DFT (r2SCAN) predicts that YGa$_{4}$Al in Pmma has a plasma frequency of 5.40 eV, a rms Fermi velocity of 8.13 ×10⁵ m/s, a resistivity times mean free path of 15.0 ×10⁻¹⁶ Ω m², a lowest plasma frequency of 5.14 eV, a highest plasma frequency of 5.53 eV and a resistivity times mean free path along best axis of 14.1 ×10⁻¹⁶ Ω m².